InNbO4 (P2/c) | r2SCAN | average distance between In and its 6 nearest neighbours 2.175 Å
V4WRu (Cmmm), -1% biaxial strain in the (001) plane | PET-MAD-S 1.6 (machine-learned potential) | V/N 14 A^3/atom